{"compound": "AuO(110) slab", "space_group": "I41/a, tetragonal", "system": "9.6 Å thick", "method": "HSE", "electron affinity [eV]": 6.21}
{"compound": "Pt3S2Se3Te", "space_group": "Cm, monoclinic", "system": "2D sheet, 3 ML", "method": "r²SCAN", "remark": "doubtful", "electron affinity [eV]": 4.31}